We ran r2SCAN on orthorhombic BeCdSe₂ (Pna2₁) and found that its ρ is 5.217 g/cm3, its mean NN distance is 2.342 angstrom, its lattice parameter along the a axis is 6.787 angstrom, its b lattice parameter is 8.033 angstrom, its c is 6.524 angstrom and its mean Cd–neighbor distance (4 nearest neighbors) is 2.649 angstrom. We ran PBEsol on CaIrGe2 (R-3m) and found that its ρ is 8.271 g/cm3, its mean NN distance is 2.633 angstrom, its lattice parameter along the a axis is 4.142 angstrom, its c is 15.30 angstrom and its average distance from the Ca site to its 6 nearest neighbors is 2.959 angstrom. When cubic LiZrPtIn (F4̄3m) (+1% isotropic strain within the (001) plane) is calculated with r2SCAN, the ρ is 9.748 g/cm3, the mean NN distance is 2.827 angstrom, the smallest first-neighbour distance of indium is 2.827 angstrom, the longest In bond length in the first coordination shell is 2.827 angstrom and the lattice strain perpendicular to the (001) planes is -1.093 %. When tetragonal VGeS₄ (I4₁md) is calculated with r2SCAN, the ρ is 3.668 g/cm3, the mean NN distance is 2.286 angstrom, the lattice parameter along the a axis is 8.058 angstrom, the c is 7.023 angstrom, the mean V–neighbor distance (6 nearest neighbors) is 2.340 angstrom and the mean Ge–neighbor distance (6 nearest neighbors) is 2.435 angstrom.